{"formula": "amorphous InGaZnO_x (In/Ga/Zn molar ratio 1/4/1)", "case": "Zn atom (with a share of the trapped electrons; neighbours O at 1.90, 1.96 and 2.10 Å; nearest metal In at 2.61 Å; 3.37 Å from the defect) at interstitial H (charge -1; as a hydroxyl; nearest metals Ga at 2.2 Å, Ga at 2.7 Å, Ga at 2.7 Å, Ga at 2.8 Å and In at 3.0 Å)", "xc": "HSE06 on r2SCAN geometries", "remark": "such values missed their lab check; a learned potential made the glass; metals trap two of the electrons, and in HSE06 such forms are almost never as stable as charge +1; includes a lasting rearrangement of the glass", "⁶⁷Zn quadrupole coupling constant (C_Q) [MHz]": 26.3, "electric field gradient asymmetry parameter": 0.12}
{"formula": "amorphous InGaZnO_x (In/Ga/Zn molar ratio 1/1/4)", "case": "Zn atom (bonded to 4 O; 3.94 Å from the defect) at an O vacancy holding one H (charge -1; as H on metal; the missing O was bonded to 1 In and 2 Zn; nearest metals Zn at 1.6 Å, Zn at 1.8 Å, In at 1.8 Å, In at 2.8 Å and Zn at 2.8 Å)", "xc": "HSE06 on r2SCAN geometries", "remark": "such values missed their lab check; a learned potential made the glass; metals trap two of the electrons, and in HSE06 such forms are almost never as stable as charge +1; the sign means little, as η is near 1", "⁶⁷Zn quadrupole coupling constant (C_Q) [MHz]": -12.4}
{"formula": "amorphous oxide of Ga and Zn in the atomic ratio 1:1", "case": "Zn atom (bonded to 4 O; 3.33 Å from the defect) at an O vacancy holding one H (charge -1; as H on metal; the missing O was bonded to 1 Ga and 3 Zn; nearest metals Zn at 1.7 Å, Ga at 1.7 Å, Zn at 1.8 Å, Zn at 2.1 Å and Zn at 3.7 Å)", "xc": "LAK on r2SCAN geometries", "remark": "such values missed their lab check; a learned potential made the glass; it may ionize in a larger cell; metals trap two of the electrons", "⁶⁷Zn quadrupole coupling constant (C_Q) [MHz]": -21.1}
{"formula": "amorphous oxide of Ga and Zn in the atomic ratio 1:5", "case": "Zn atom (bonded to 4 O; 3.46 Å from the defect) at an O vacancy (charge 0; the missing O was bonded to 4 Zn; nearest metals Zn at 1.3 Å, Zn at 1.7 Å, Zn at 1.8 Å, Zn at 2.9 Å and Zn at 3.5 Å)", "xc": "HSE06 on r2SCAN geometries", "remark": "such values missed their lab check; a learned potential made the glass", "⁶⁷Zn quadrupole coupling constant (C_Q) [MHz]": 12.9}
{"formula": "amorphous oxide of Ga and Zn in the atomic ratio 1:2", "case": "Zn atom (bonded to 4 O; 3.02 Å from the defect) at interstitial H (charge +1; as a hydroxyl; nearest metals Ga at 2.4 Å, Zn at 2.4 Å, Zn at 2.5 Å, Zn at 2.9 Å and Zn at 3.0 Å)", "xc": "HSE06 on r2SCAN geometries", "remark": "such values missed their lab check; a learned potential made the glass; includes a lasting rearrangement of the glass", "⁶⁷Zn quadrupole coupling constant (C_Q) [MHz]": 30.0}
{"formula": "amorphous oxide of In and Zn in the atomic ratio 1:5", "case": "Zn atom (bonded to 4 O at 1.93 to 2.12 Å), defect-free, melt-quenched sample 4", "xc": "HSE06 on r2SCAN geometries", "remark": "such values missed their lab check; a learned potential made the glass", "⁶⁷Zn quadrupole coupling constant (C_Q) [MHz]": 21.9}
{"formula": "amorphous In-Zn oxide (In:Zn = 1:2)", "case": "Zn atom (bonded to 4 O; 3.60 Å from the defect) at interstitial H (charge -1; as H on metal; nearest metals Zn at 1.8 Å, In at 2.0 Å, In at 2.1 Å, Zn at 2.9 Å and Zn at 2.9 Å)", "xc": "r2SCAN", "remark": "such values missed their lab check; a learned potential made the glass; usually not the lowest form at this charge; includes a lasting rearrangement of the glass", "⁶⁷Zn quadrupole coupling constant (C_Q) [MHz]": 28.1, "electric field gradient asymmetry parameter": 0.66}
{"formula": "amorphous InGaZnO_x (In/Ga/Zn molar ratio 2/1/2)", "case": "Zn atom (neighbours O at 1.91, 1.97, 2.00 and 2.07 Å; nearest metal Zn at 2.92 Å; 2.37 Å from the defect) at interstitial H (charge +1; as a hydroxyl; nearest metals Zn at 2.4 Å, Zn at 2.4 Å, In at 2.5 Å, In at 2.6 Å and Ga at 2.7 Å)", "xc": "LAK on r2SCAN geometries", "remark": "such values missed their lab check; a learned potential made the glass", "⁶⁷Zn quadrupole coupling constant (C_Q) [MHz]": 24.2, "electric field gradient asymmetry parameter": 0.40}
{"formula": "amorphous oxide of Ga and Zn in the atomic ratio 2:1", "case": "Zn atom (bonded to 4 O at 1.97 to 2.02 Å), defect-free, melt-quenched sample 6", "xc": "HSE06 on r2SCAN geometries", "remark": "such values missed their lab check; a learned potential made the glass; the sign means little, as η is near 1", "⁶⁷Zn quadrupole coupling constant (C_Q) [MHz]": -5.9}
{"formula": "amorphous InGaZnO_x (In/Ga/Zn molar ratio 3/2/1)", "case": "Zn atom (bonded to 4 O and 1 H; to 5 O without the defect; 1.89 Å from the defect) at an O vacancy holding one H (charge +1; as H on metal; the missing O was bonded to 1 Ga and 3 Zn; nearest metals Ga at 1.8 Å, Zn at 2.1 Å, Zn at 2.4 Å, Zn at 2.5 Å and In at 3.2 Å)", "xc": "LAK on r2SCAN geometries", "remark": "such values missed their lab check; a learned potential made the glass", "⁶⁷Zn quadrupole coupling constant (C_Q) [MHz]": 25.8}
{"formula": "amorphous oxide of In and Zn in the atomic ratio 1:3", "case": "Zn atom (bonded to 5 O; to 4 O without the defect; 3.83 Å from the defect) at an O vacancy with one H 3.7 Å away (charge -1; as H on metal; the missing O was bonded to 4 Zn; the metals nearest to the vacant site are Zn at 1.3 Å, Zn at 1.7 Å, Zn at 1.7 Å, Zn at 2.8 Å and In at 3.3 Å)", "xc": "r2SCAN", "remark": "such values missed their lab check; a learned potential made the glass; it may ionize in a larger cell; metals trap two of the electrons, and in HSE06 such forms are almost never as stable as charge +1; includes a lasting rearrangement of the glass", "⁶⁷Zn quadrupole coupling constant (C_Q) [MHz]": -10.7, "electric field gradient asymmetry parameter": 0.08}
{"formula": "melt-quenched amorphous InGaZnO4 (quench rate 3 K/ps)", "case": "Zn atom (bonded to 4 O; 3.24 Å from the defect) at an O vacancy holding one H (charge -1; as H on metal; the missing O was bonded to 1 In, 1 Ga and 2 Zn; nearest metals Zn at 1.3 Å, Ga at 1.9 Å, Zn at 1.9 Å, In at 2.6 Å and Ga at 3.2 Å)", "xc": "LAK on r2SCAN geometries", "remark": "such values missed their lab check; a learned potential made the glass; it may ionize in a larger cell; metals trap two of the electrons, and in HSE06 such forms are almost never as stable as charge +1", "⁶⁷Zn quadrupole coupling constant (C_Q) [MHz]": -26.9}
{"formula": "amorphous oxide of In and Zn in the atomic ratio 1:1", "case": "Zn atom (bonded to 5 O at 1.94 to 2.22 Å), defect-free, melt-quenched sample 7", "xc": "r2SCAN", "remark": "such values missed their lab check; a learned potential made the glass; the sign means little, as η is near 1", "⁶⁷Zn quadrupole coupling constant (C_Q) [MHz]": -30.3, "electric field gradient asymmetry parameter": 0.99}
{"formula": "amorphous InGaZnO_x (In/Ga/Zn molar ratio 1/1/2)", "case": "Zn atom (bonded to 3 O and 1 H; to 4 O without the defect; 1.96 Å from the defect) at an O vacancy holding two H (charge +2; as one H on metal and a hydroxyl; the missing O was bonded to 1 Ga and 2 Zn; nearest metals Ga at 1.9 Å, Zn at 2.0 Å, Zn at 2.5 Å, Ga at 3.3 Å and Zn at 3.4 Å)", "xc": "LAK on r2SCAN geometries", "remark": "such values missed their lab check; a learned potential made the glass", "⁶⁷Zn quadrupole coupling constant (C_Q) [MHz]": 35.3}
{"formula": "amorphous InGaZnO_x (In/Ga/Zn molar ratio 2/1/3)", "case": "Zn atom (bonded to 5 O; to 4 O without the defect; 4.00 Å from the defect) at an O vacancy (charge 0; the missing O was bonded to 1 Ga and 3 Zn; nearest metals Ga at 1.6 Å, Zn at 1.7 Å, Zn at 1.9 Å, Zn at 2.4 Å and Zn at 3.4 Å)", "xc": "r2SCAN", "remark": "such values missed their lab check; a learned potential made the glass; the sign means little, as η is near 1", "⁶⁷Zn quadrupole coupling constant (C_Q) [MHz]": -8.8, "electric field gradient asymmetry parameter": 0.90}
{"formula": "amorphous InGaZnO_x (In/Ga/Zn molar ratio 5/1/6)", "case": "Zn atom (bonded to 4 O; 3.68 Å from the defect) at an O vacancy (charge 0; the missing O was bonded to 4 Zn; nearest metals Zn at 1.6 Å, Zn at 1.6 Å, Zn at 1.7 Å, Zn at 2.1 Å and Ga at 3.5 Å)", "xc": "r2SCAN", "remark": "such values missed their lab check; a learned potential made the glass", "⁶⁷Zn quadrupole coupling constant (C_Q) [MHz]": 22.5, "electric field gradient asymmetry parameter": 0.18}